Formula	System	Theory	Remark	Initial-state O 1s binding-energy shift (relative to its element's mean in the defect-free film) [eV]	Initial-state O 1s binding-energy shift (relative to the same atom without the defect) [eV]
low-density a-InGaZnO$_{4}$ model with ρ = 5.53 g·cm⁻³	O atom (bonded to 3 Ga and 1 Zn; 2.51 Å from the defect) at an O vacancy holding one H (charge -1; as H on metal; the missing O was bonded to 1 In, 1 Ga and 2 Zn; nearest metals Zn at 1.9 Å, Ga at 1.9 Å, In at 2.3 Å, Zn at 2.4 Å and Ga at 3.5 Å)	r²SCAN	not checked against measurements; a learned potential made the glass; it may ionize in a larger cell; metals trap two of the electrons, and in HSE06 such forms are almost never as stable as charge +1; without the cell's charged background, about 0.2 eV higher per unit of positive charge; with the core hole its sign may differ	-0.71	-0.07